Q: What does PET-OMAD-S (machine-learned potential) give for RhPtNiAl3 (space group P4mm) (remark: without LO-TO splitting)?
A: The highest optical phonon frequency at Γ is 351 cm⁻¹.

Q: What does PET-MAD-S 1.6 (machine-learned potential) give for barium aluminum sulfide (space group I422) (remark: without LO-TO splitting)?
A: The highest optical phonon frequency at Γ is 519 cm⁻¹.

Task: estimate the r²SCAN result for CMo₂ (space group P-3m1) (biaxially strained by +0.75% in the (10-10) plane) (remark: without LO-TO splitting).
Answer: highest optical phonon frequency at Γ 600 cm⁻¹

Q: What does r²SCAN+rVV10 give for ZrSnS₃Se (space group P3m1) (remark: without LO-TO splitting)?
A: The highest optical phonon frequency at Γ is 341 cm⁻¹.

Task: estimate the HSE06 result for Nb₄Mo₃Pt (space group Pmmm) (biaxially strained by +3% in the (001) plane) (remark: without LO-TO splitting).
Answer: highest optical phonon frequency at Γ 258 cm⁻¹

Q: What does r²SCAN give for K2PtS2 (space group Cmc21) (at 4 GPa) (remark: without LO-TO splitting)?
A: The highest optical phonon frequency at Γ is 373 cm⁻¹.

Q: What does SG4 give for hR24-tungsten triboride (space group R-3m) (remark: without LO-TO splitting)?
A: The highest optical phonon frequency at Γ is 988 cm⁻¹.

Q: What does PBEsol give for NaBeAs (space group P4/nmm) (remark: without LO-TO splitting)?
A: The highest optical phonon frequency at Γ is 534 cm⁻¹.

Task: estimate the r²SCAN result for SbAsN₆ (space group R3) ([11-20] axis strained by +1.5%, remaining dimensions unchanged) (remark: without LO-TO splitting).
Answer: highest optical phonon frequency at Γ 890 cm⁻¹

Task: estimate the PBEsol result for In₂B₃As₃Sb₂ (space group Imm2) (pressurized to 16 GPa) (remark: doubtful: the k-mesh, or the interpolation on it, may be too coarse; without LO-TO splitting).
Answer: highest optical phonon frequency at Γ 745 cm⁻¹

Q: What does PBEsol give for ordered Y₂Hf₀.₅Zr₀.₅N₃ (space group C2/m) (biaxially strained by -2.4% in the (001) plane) (remark: without LO-TO splitting)?
A: The highest optical phonon frequency at Γ is 591 cm⁻¹.

Task: estimate the PBEsol result for FrNa₂TaO₄ (space group I-42m) (remark: without LO-TO splitting).
Answer: highest optical phonon frequency at Γ 819 cm⁻¹

Q: What does rigid-ion Morse (force field) give for SrMgTi₂SnO₈ (space group Cm) (remark: without LO-TO splitting)?
A: The highest optical phonon frequency at Γ is 802 cm⁻¹.

Q: What does PBEsol give for La₂PtCu (space group Amm2) (remark: without LO-TO splitting)?
A: The highest optical phonon frequency at Γ is 138 cm⁻¹.

Task: estimate the HSE06+D3(BJ) result for MgBi₂Te₄ (space group R-3m) ([0001]–[1-100] shear strain: +1.2%) (remark: without LO-TO splitting).
Answer: highest optical phonon frequency at Γ 228 cm⁻¹

Q: What does HSE06 give for Zr₂Co₂Ni (space group Immm) (remark: doubtful: it relaxed to a cell whose proportions differ from the given one's by over 8%; without LO-TO splitting)?
A: The highest optical phonon frequency at Γ is 347 cm⁻¹.